crystal & symmetry & method & formation energy relative to the convex hull [meV atom⁻¹] & cohesive energy [eV/atom] & D_calc [g/cm³] \\
\hline
La2AgPdO6 & #2 & r²SCAN & 14 & 5.27 & 7.24 \\